Sn4Ge5Si7 in Cm, #8
functional: vdW-DF3-opt1
average DOS within approximately ±0.4 eV of the Fermi level: 0.074 states/eV per atom